Simulation summary

| crystal | system | theory | Δz of Ge from the topmost clean-surface atoms (positive outward) [Å] | shift of Ge from its lattice site [Å] | d_min(Ge–Si) [Å] | d_min(Ge–Ti) [Å] | Bader effective charge of Ge [e] | maximum host-atom displacement Δr_max [Å] |
|---|---|---|---|---|---|---|---|---|
| Ge_Ti in the outermost plane of the mixed Si/Ti-terminated C54-TiSi2(131) surface | shortest axis a, longest axis c | rev-vdW-DF2 | -0.06 | 0.08 | 2.65 | 3.10 | -0.09 | 0.25 |